We ran r²SCAN-D4/SMD//B3LYP-D4 with no outer waters on the aqueous conversion of [Mn(C3H2O4)2(H2O)2]²⁻ (octahedral, sextet, ligand bound by 4 carboxyl O) to [Mn(C3H2O4)2(H2O)]²⁻ (trigonal bipyramidal, sextet, ligand bound by 4 carboxyl O) (balanced by liquid water; ligand, in any protonation state: malonate) (remark: not checked against measurements) and found that its ΔG⦵ at 25 °C is 3.4 kJ mol⁻¹.
We ran PBE0-D3(BJ)/SMD//B3LYP-D4 with no outer waters on the aqueous conversion of [Mn(C4H3O6)(H2O)3]⁻ (octahedral, sextet, ligand bound by 1 alcohol O and 2 carboxyl O, protonated at alcohol O) to [Mn(C4H4O6)(OH)(H2O)3]⁻ (octahedral, sextet, ligand bound by 2 carboxyl O, protonated at alcohol O ×2) (balanced by liquid water; ligand, in any protonation state: L-tartrate) (remark: not checked against measurements) and found that its ΔG⦵ at 25 °C is 6.1 kJ mol⁻¹.
We ran ωB97M-V/SMD//B3LYP-D4 with no outer waters on the aqueous conversion of [Fe(C2H3N3)2(H2O)4]²⁺ (octahedral, quintet, ligand bound by 2 ring N, protonated at ring N ×2) to [Fe(C2H3N3)2(H2O)3]²⁺ (trigonal bipyramidal, quintet, ligand bound by 2 ring N, protonated at ring N ×2) (balanced by liquid water; ligand, in any protonation state: 1,2,4-triazole) (remark: not checked against measurements) and found that its ΔG⦵ at 25 °C is 4.6 kJ mol⁻¹.
We ran ωB97M-V/SMD//B3LYP-D4 with 12 explicit outer waters and a learned potential's vibrations on the aqueous conversion of [Zn(C6H15NO3)(H2O)2]²⁺ (octahedral, singlet, ligand bound by 3 alcohol OH and 1 amine N, protonated at coordinated alcohol O ×3) to [Zn(C6H15NO3)(H2O)3]²⁺ (octahedral, singlet, ligand bound by 2 alcohol OH and 1 amine N, protonated at alcohol O and coordinated alcohol O ×2) (balanced by liquid water; ligand, in any protonation state: triethanolamine) (remark: not checked against measurements; unsure by about 10 kJ/mol) and found that its ΔG⦵ at 25 °C is 15.0 kJ mol⁻¹.
We ran r²SCAN-D4/SMD//B3LYP-D4 with no outer waters on the aqueous conversion of [Ru(C2H7NO)(OH)(H2O)4]⁺ (octahedral, singlet, ligand bound by 1 amine N, protonated at alcohol O) to [Ru(C2H7NO)(OH)(H2O)3]⁺ (octahedral, singlet, ligand bound by 1 alcohol OH and 1 amine N, protonated at coordinated alcohol O) (balanced by liquid water; ligand, in any protonation state: ethanolamine) (remark: not checked against measurements) and found that its ΔG⦵ at 25 °C is 0.4 kJ mol⁻¹.
We ran ωB97M-V/SMD//B3LYP-D4 with 12 explicit outer waters and a learned potential's vibrations on the aqueous conversion of [Zr(C4H4O5)(H2O)5]²⁺ (capped trigonal prismatic, singlet, ligand bound by 1 alcohol O and 1 carboxyl O, protonated at carboxyl O) to [Zr(C4H4O5)(H2O)6]²⁺ (dodecahedral, singlet, ligand bound by 1 alcohol O and 1 carboxyl O, protonated at carboxyl O) (balanced by liquid water; ligand, in any protonation state: L-malate) (remark: not checked against measurements; unsure by about 10 kJ/mol) and found that its ΔG⦵ at 25 °C is 8.0 kJ mol⁻¹.
When the aqueous conversion of [Cr(C2H3O2)2(H2O)4]⁺ (octahedral, quartet, ligand bound by 2 carboxyl O) to [Cr(C2H3O2)2(H2O)3]⁺ (octahedral, quartet, ligand bound by 3 carboxyl O) (balanced by liquid water; ligand, in any protonation state: acetate) is calculated with PBE0-D3(BJ)/SMD//B3LYP-D4 with no outer waters (remark: not checked against measurements), the ΔG⦵ at 25 °C is 15.5 kJ mol⁻¹.
When the aqueous conversion of [Ce(C2H7O7P2)(H2O)7]³⁺ (tricapped trigonal prismatic, singlet, ligand bound by 2 phosphoryl O, protonated at alcohol O and phosphoryl O ×3) to [Ce(C2H7O7P2)(H2O)8]³⁺ (capped square antiprismatic, singlet, ligand bound by 1 phosphoryl O, protonated at alcohol O and phosphoryl O ×3) (balanced by liquid water; ligand, in any protonation state: 1-hydroxyethane-1,1-diphosphonate) is calculated with PBE0-D3(BJ)/SMD//B3LYP-D4 with no outer waters (remark: not checked against measurements), the ΔG⦵ at 25 °C is 22.3 kJ mol⁻¹.
When the aqueous conversion of [Co(C4H5NO4)(H2O)3] (octahedral, quartet, ligand bound by 1 amine N and 2 carboxyl O) to [Co(C4H5NO4)(H2O)2] (square pyramidal, quartet, ligand bound by 1 amine N and 2 carboxyl O) (balanced by liquid water; ligand, in any protonation state: L-aspartate) is calculated with r²SCAN-D4/SMD//B3LYP-D4 with no outer waters (remark: not checked against measurements), the ΔG⦵ at 25 °C is 19.4 kJ mol⁻¹.
We ran r²SCAN-D4/SMD//B3LYP-D4 with no outer waters on the aqueous conversion of [Mg(C2H4NO2)(OH)(H2O)3] (octahedral, singlet, ligand bound by 1 amine N and 1 carboxyl O) to [Mg(C2H4NO2)(OH)(H2O)4] (octahedral, singlet, ligand bound by 1 carboxyl O) (balanced by liquid water; ligand, in any protonation state: glycinate) (remark: not checked against measurements) and found that its ΔG⦵ at 25 °C is 11.3 kJ mol⁻¹.
We ran LC-ωPBE-D3(BJ)/SMD//B3LYP-D4 with no outer waters on the aqueous conversion of [Mg(C6H4O2)(OH)(H2O)2]⁻ (trigonal bipyramidal, singlet, ligand bound by 2 phenolic O) to [Mg(C6H4O2)(OH)(H2O)4]⁻ (octahedral, singlet, ligand bound by 1 phenolic O) (balanced by liquid water; ligand, in any protonation state: catecholate) (remark: not checked against measurements) and found that its ΔG⦵ at 25 °C is 35.5 kJ mol⁻¹.
We ran PBE0-D3(BJ)/SMD//B3LYP-D4 with no outer waters on the aqueous conversion of [Ce(C2H3O2)(OH)(H2O)6]²⁺ (tricapped trigonal prismatic, singlet, ligand bound by 2 carboxyl O) to [Ce(C2H3O2)(OH)(H2O)5]²⁺ (dodecahedral, singlet, ligand bound by 2 carboxyl O) (balanced by liquid water; ligand, in any protonation state: acetate) (remark: not checked against measurements) and found that its ΔG⦵ at 25 °C is -10.2 kJ mol⁻¹.
We ran r²SCAN-D4/SMD//B3LYP-D4 with no outer waters on the aqueous conversion of [Au(C2H6NO)(H2O)2]²⁺ (square planar, singlet, ligand bound by 1 alcohol O and 1 amine N) to [Au(C2H7NO)(OH)(H2O)2]²⁺ (square planar, singlet, ligand bound by 1 amine N, protonated at alcohol O) (balanced by liquid water; ligand, in any protonation state: ethanolamine) (remark: not checked against measurements) and found that its ΔG⦵ at 25 °C is 6.8 kJ mol⁻¹.
When the aqueous conversion of [VF3(OH)(H2O)2]⁻ (octahedral, triplet) to [VF3(OH)(H2O)]⁻ (trigonal bipyramidal, triplet) (balanced by liquid water) is calculated with ωB97M-V/SMD//B3LYP-D4 with 12 explicit outer waters and a learned potential's vibrations (remark: not checked against measurements; unsure by about 10 kJ/mol), the ΔG⦵ at 25 °C is 7.0 kJ mol⁻¹.
When the aqueous conversion of [Co(C2H3O2)(OH)(H2O)4]⁺ (octahedral, singlet, ligand bound by 1 carboxyl O) to [Co(C2H3O2)(OH)(H2O)3]⁺ (octahedral, singlet, ligand bound by 2 carboxyl O) (balanced by liquid water; ligand, in any protonation state: acetate) is calculated with ωB97M-V/SMD//B3LYP-D4 with no outer waters (remark: not checked against measurements), the ΔG⦵ at 25 °C is 6.9 kJ mol⁻¹.
We ran r²SCAN-D4/SMD//B3LYP-D4 with no outer waters on the aqueous conversion of [Ti(C2H3O2)(H2O)5]²⁺ (pentagonal bipyramidal, doublet, ligand bound by 2 carboxyl O) to [Ti(C2H3O2)(H2O)6]²⁺ (square antiprismatic, doublet, ligand bound by 2 carboxyl O) (balanced by liquid water; ligand, in any protonation state: acetate) (remark: not checked against measurements) and found that its ΔG⦵ at 25 °C is 21.9 kJ mol⁻¹.
We ran r²SCAN-D4/SMD//B3LYP-D4 with no outer waters on the aqueous conversion of [GeF(OH)(H2O)2] (seesaw, singlet) to [GeF(OH)(H2O)] (trigonal pyramidal, singlet) (balanced by liquid water) (remark: not checked against measurements) and found that its ΔG⦵ at 25 °C is -14.9 kJ mol⁻¹.
We ran r²SCAN-D4/SMD//B3LYP-D4 with no outer waters on the aqueous conversion of [TeF3(OH)] (seesaw, singlet) to [TeF3(OH)(H2O)] (square pyramidal, singlet) (balanced by liquid water) (remark: not checked against measurements) and found that its ΔG⦵ at 25 °C is -0.5 kJ mol⁻¹.
We ran PBE0-D3(BJ)/SMD//B3LYP-D4 with no outer waters on the aqueous conversion of [Ce(CHO2)(H2O)7]²⁺ (dodecahedral, doublet, ligand bound by 1 carboxyl O) to [Ce(CHO2)(H2O)7]²⁺ (capped square antiprismatic, doublet, ligand bound by 2 carboxyl O) (ligand, in any protonation state: formate) (remark: not checked against measurements) and found that its ΔG⦵ at 25 °C is 8.8 kJ mol⁻¹.
When the aqueous conversion of [WO3(C2H4O2)(H2O)]²⁻ (distorted octahedral, singlet, ligand bound by 2 alcohol O) to [WO3(C2H4O2)]²⁻ (trigonal bipyramidal, singlet, ligand bound by 2 alcohol O) (balanced by liquid water; ligand, in any protonation state: ethylene glycol) is calculated with ωB97M-V/SMD//B3LYP-D4 with no outer waters (remark: not checked against measurements), the ΔG⦵ at 25 °C is -13.0 kJ mol⁻¹.
When the aqueous conversion of [InBr2(H2O)4]⁺ (octahedral, singlet) to [InBr2(H2O)5]⁺ (pentagonal bipyramidal, singlet) (balanced by liquid water) is calculated with r²SCAN-D4/SMD//B3LYP-D4 with no outer waters (remark: not checked against measurements), the ΔG⦵ at 25 °C is 23.5 kJ mol⁻¹.
We ran ωB97M-V/SMD//B3LYP-D4 with no outer waters on the aqueous conversion of [Zr(C2H3O2)2(OH)3]⁻ (distorted pentagonal bipyramidal, singlet, ligand bound by 4 carboxyl O) to [Zr(C2H3O2)2(OH)3(H2O)]⁻ (octahedral, singlet, ligand bound by 2 carboxyl O) (balanced by liquid water; ligand, in any protonation state: acetate) (remark: not checked against measurements) and found that its ΔG⦵ at 25 °C is 4.5 kJ mol⁻¹.
When the aqueous conversion of [Au(C2HO4)(H2O)3]²⁺ (square planar, singlet, ligand bound by 1 carboxyl O, protonated at carboxyl O) to [Au(C2HO4)(H2O)2]²⁺ (square planar, singlet, ligand bound by 2 carboxyl O, protonated at carboxyl O) (balanced by liquid water; ligand, in any protonation state: oxalate) is calculated with ωB97M-V/SMD//B3LYP-D4 with no outer waters (remark: not checked against measurements), the ΔG⦵ at 25 °C is -6.3 kJ mol⁻¹.
We ran ωB97M-V/SMD//B3LYP-D4 with 12 explicit outer waters and a learned potential's vibrations on the aqueous conversion of [Ag(NO3)(OH)(H2O)]⁻ (T-shaped, singlet, ligand bound by 1 O) to [Ag(NO3)(OH)]⁻ (linear, singlet, ligand bound by 1 O) (balanced by liquid water; ligand, in any protonation state: nitrate) (remark: not checked against measurements; unsure by about 10 kJ/mol) and found that its ΔG⦵ at 25 °C is 3.0 kJ mol⁻¹.
We ran ωB97M-V/SMD//B3LYP-D4 with no outer waters on the aqueous conversion of [Mo(HPO4)(H2O)5]⁺ (octahedral, quartet, ligand bound by 1 phosphoryl O, protonated at phosphoryl O) to [Mo(HPO4)(H2O)4]⁺ (octahedral, quartet, ligand bound by 2 phosphoryl O, protonated at phosphoryl O) (balanced by liquid water; ligand, in any protonation state: phosphate) (remark: not checked against measurements) and found that its ΔG⦵ at 25 °C is 10.3 kJ mol⁻¹.
When the aqueous conversion of [Sr(C4H4O6)(H2O)6] (dodecahedral, singlet, ligand bound by 2 carboxyl O, protonated at alcohol O ×2) to [Sr(C4H4O6)(H2O)7] (capped square antiprismatic, singlet, ligand bound by 2 carboxyl O, protonated at alcohol O ×2) (balanced by liquid water; ligand, in any protonation state: L-tartrate) is calculated with LC-ωPBE-D3(BJ)/SMD//B3LYP-D4 with no outer waters (remark: not checked against measurements), the ΔG⦵ at 25 °C is 16.3 kJ mol⁻¹.
When the aqueous conversion of [La(C2HO4)(H2O)7]²⁺ (capped square antiprismatic, singlet, ligand bound by 2 carboxyl O, protonated at carboxyl O) to [La(C2HO4)(H2O)8]²⁺ (capped square antiprismatic, singlet, ligand bound by 1 carboxyl O, protonated at carboxyl O) (balanced by liquid water; ligand, in any protonation state: oxalate) is calculated with LC-ωPBE-D3(BJ)/SMD//B3LYP-D4 with no outer waters (remark: not checked against measurements), the ΔG⦵ at 25 °C is 12.9 kJ mol⁻¹.
We ran LC-ωPBE-D3(BJ)/SMD//B3LYP-D4 with no outer waters on the aqueous conversion of [RuO2(C2H3O2)(OH)(H2O)] (trigonal bipyramidal, triplet, ligand bound by 1 carboxyl O) to [RuO2(C2H3O2)(OH)(H2O)] (trigonal bipyramidal, singlet, ligand bound by 1 carboxyl O) (ligand, in any protonation state: acetate) (remark: not checked against measurements) and found that its ΔG⦵ at 25 °C is 7.2 kJ mol⁻¹.
We ran ωB97M-V/SMD//B3LYP-D4 with 12 explicit outer waters and a learned potential's vibrations on the aqueous conversion of [Mn(C2H7NO)(OH)(H2O)3]⁺ (octahedral, sextet, ligand bound by 1 alcohol OH and 1 amine N, protonated at coordinated alcohol O) to [Mn(C2H7NO)(OH)(H2O)4]⁺ (octahedral, sextet, ligand bound by 1 amine N, protonated at alcohol O) (balanced by liquid water; ligand, in any protonation state: ethanolamine) (remark: not checked against measurements; unsure by about 10 kJ/mol) and found that its ΔG⦵ at 25 °C is 9.0 kJ mol⁻¹.
When the aqueous conversion of [TaO(H2SiO4)(OH)3(H2O)]²⁻ (distorted octahedral, singlet, ligand bound by 1 O, protonated at O ×2) to [TaO(H3SiO4)(OH)4]²⁻ (octahedral, singlet, ligand bound by 1 O, protonated at O ×3) (balanced by liquid water; ligand, in any protonation state: silicate) is calculated with LC-ωPBE-D3(BJ)/SMD//B3LYP-D4 with no outer waters (remark: not checked against measurements), the ΔG⦵ at 25 °C is -6.5 kJ mol⁻¹.
When the aqueous conversion of [TeO(HO2)(OH)2]⁻ (seesaw, singlet, ligand bound by 1 O, protonated at O) to [TeO2(HO2)]⁻ (trigonal pyramidal, singlet, ligand bound by 1 O, protonated at O) (balanced by liquid water; ligand, in any protonation state: peroxide) is calculated with r²SCAN-D4/SMD//B3LYP-D4 with no outer waters (remark: not checked against measurements), the ΔG⦵ at 25 °C is 11.2 kJ mol⁻¹.
We ran PBE0-D3(BJ)/SMD//B3LYP-D4 with no outer waters on the aqueous conversion of [CeF3(OH)(H2O)2]⁻ (roughly octahedral, doublet) to [CeF3(OH)(H2O)]⁻ (trigonal bipyramidal, doublet) (balanced by liquid water) (remark: not checked against measurements) and found that its ΔG⦵ at 25 °C is -5.6 kJ mol⁻¹.